Within r2SCAN meta-GGA, Mn₂CuZn₉ intermetallic in P1̄, No. 2 is found to have a product of resistivity and electron mean free path along the least favourable axis of 20.4 ×10⁻¹⁶ Ω m².
Mg₈Ru intermetallic in I4/mmm, No. 139 was studied in r2SCAN meta-GGA, where its product of resistivity and electron mean free path along the least favourable axis equals 22.8 ×10⁻¹⁶ Ω m².
HoErAg2Se4 in Cmm2 was studied in r2SCAN meta-GGA, where its E_f equals -1.43 eV atom⁻¹.
Within r²SCAN+rVV10 shifted to the HSE06 gap, the cesium palladium chloride CsPd₂Cl₅ in Pnma, No. 62 is found to have a RI (long-wavelength limit) of 2.02, an ε_∞ of 4.06, a real part of the complex refractive index at 589 nm of 2.12, a long-wavelength refractive-index anisotropy of 0.117, a birefringence at 589 nm of 0.137 and an Abbe coefficient of 11.
Cs2PbV2O7 in R-3m was studied in r2SCAN meta-GGA, where its E_f equals -2.33 eV atom⁻¹.
MgZr4Rh in P4/mmm was studied in r2SCAN meta-GGA, where its average QTAIM charge of Mg equals 0.95 e, its average QTAIM charge of Zr equals 0.20 e and its average QTAIM charge of Rh equals -1.75 e.
Within r2SCAN meta-GGA, Ti₄CoSn intermetallic in P4/mcc, No. 124 is found to have a ρ of 5.97 g/cm^3.
Within r²SCAN+rVV10, AuTlPSe₂S in C2/m, No. 12 is found to have a shortest P–S distance of 1.99 angstrom, a shortest P–Se distance of 2.22 angstrom, a shortest Au–Se distance of 2.42 angstrom and a shortest Tl–S distance of 3.13 angstrom.